AlB7P8 (Pmm2) was studied in SevenNet-0+D3(BJ) (machine-learned potential), where its cell volume per atom equals 16.4 A^3/atom.